First-principles data

| formula | space group | case | method | remark | defect formation enthalpy ΔHf [eV] |
|---|---|---|---|---|---|
| t-lanthanum niobate | - | neutral Ar at an interstitial site, 24-site supercell, all Δμ = 0 relative to the elemental phases | r²SCAN | - | 4.9 |
| ZrTa3C4 | P21/m | neutral C vacancy (next to 3 Ta and 3 Zr), 32-atom cell, from the pure elements | r²SCAN | - | 1.2 |
| NiAs-type manganese(II) telluride | - | neutral N at an interstitial site, supercell of 36 atoms, under manganese-rich conditions | PET-OMat-S (machine-learned potential) | doubtful: it relaxed to a cell whose proportions differ from the given one's by over 8% | 1.8 |
| Sn5SiGe6 | P31m | neutral Sn vacancy (site 2 of 2), 36-site supercell, all Δμ = 0 relative to the elemental phases | revTPSS | doubtful: it includes the strain energy of another functional's geometry | 1.6 |
| ordered Mg0.75Cd0.25F2 | Pmmm | neutral F vacancy (site 2 of 4), 36-site supercell, all Δμ = 0 relative to the elemental phases | SevenNet-l3i5 (machine-learned potential) | - | 5.2 |
| SiC (silicon carbide) | I-4m2 | neutral O at an interstitial site, +1% biaxial (001) strain, 32-atom supercell, Si-rich conditions | SevenNet-0 (machine-learned potential) | - | 0.4 |
| ordered Sn0.5Ge0.25Si0.25O2 | I-4 | neutral O vacancy (next to 1 Ge), 24-site supercell, all Δμ = 0 relative to the elemental phases | BLYP | doubtful: it includes the strain energy of another functional's geometry | 2.6 |
| CaFeP2O7 | P-1 | neutral O vacancy (site 7 of 7), 44-site supercell, all Δμ = 0 relative to the elemental phases | r²SCAN | doubtful: it includes the strain energy of another functional's geometry | 4.8 |